First-principles data

Task: estimate the r²SCAN+rVV10 result for a neutral W antisite on the Hf site in Hf2WGa2 (No. 127) (30-atom simulation cell).
Answer: electronic density of states near the Fermi level (within about 0.4 eV) 0.453 states/eV per atom